Computed values

Compound & Space group & Case & Theory & Remark & Computed band-gap energy [eV] \\
\hline
Cs$_{4}$TlF$_{5}$ & I4, tetragonal & - & LMBJ & - & 6.1 \\
ordered Ga$_{0.4}$Al$_{0.6}$As$_{0.6}$Sb$_{0.4}$ & Imm2, orthorhombic & - & HSE06 & - & 1.4 \\
BeCdSe$_{2}$ & P$\bar{4}$m2, tetragonal & +0.5% biaxial strain in the (001) plane & B3PW91 & - & 2.8 \\
WC-type RuB & - & - & GW (G0W0 from PBE) & - & 0.0 \\
PtPd2 & Cmcm & - & HSE03 & doubtful: it relaxed to a cell whose proportions differ from the given one's by over 8% & 0.0 \\
PbGe2SSeTe & I4mm & on the lattice of Sn2PbSSeTe & r²SCAN & - & 1.0 \\
HfZr$_{2}$Cu & P4/mmm, tetragonal & +1.6% biaxial strain in the (001) plane & sX-LDA & - & 0.0 \\
ilmenite-type CuVO3 & R-3 & - & HSE06 & - & 1.7 \\
Hf3S & R-3c & on the lattice of Ti3S & HSE06 & - & 0.0 \\
orthorhombic ZnSiN2 & Pna21 & - & TASK & - & 4.7 \\
ordered Hg$_{0.2}$Cd$_{0.8}$Se$_{0.2}$Te$_{0.8}$ & R3m, rhombohedral & +0.75% biaxial strain in the (0001) plane & r²SCAN & - & 0.4 \\
Hg$_{3}$Ga$_{3}$Te$_{2}$SeI$_{3}$ & P31m, trigonal & - & r²SCAN+rVV10 & - & 1.1 \\
Hf$_{6}$Al$_{3}$CN$_{2}$ & C2/m, monoclinic & - & BEEF-vdW & - & 0.0 \\
Ag4C2SO5 & Pm & - & HSEsol & - & 1.7 \\
Ag$_{2}$PbSnS$_{2}$Se$_{2}$ & C2, monoclinic & - & HSE06 & - & 1.5 \\
KLaTi$_{2}$O$_{6}$ & C2/m, monoclinic & - & HSE06 & - & 5.2 \\
BaRhIrAl$_{2}$ & I$\bar{4}$m2, tetragonal & - & SG4 & - & 0.0 \\
ordered Ge$_{0.75}$Si$_{0.25}$ & P3m1, trigonal & +2% biaxial strain in the (0001) plane & N12-SX & - & 0.5 \\
TeSeO$_{6}$ & R$\bar{3}$, rhombohedral & +2.4% uniaxial strain along [0001] & evGW0@r²SCAN & - & 2.7 \\
NaAlS$_{2}$ & R3m, rhombohedral & - & LDA & - & 2.3 \\
ordered In$_{0.8}$Ga$_{0.2}$P$_{0.4}$Sb$_{0.6}$ & R3m, rhombohedral & - & HSE06 & - & 0.0 \\
CuAl$_{4}$ & R$\bar{3}$m, rhombohedral & on the lattice of AgAl4 & BEEF-vdW & - & 0.0 \\
ilmenite-type ZnGeO$_{3}$ & - & +2.4% biaxial strain in the (0001) plane & LDA+U & - & 2.2 \\
ordered Cd$_{0.25}$Hg$_{0.25}$Zn$_{0.5}$S & Cm, monoclinic & - & DD-r²SCANH & - & 2.4 \\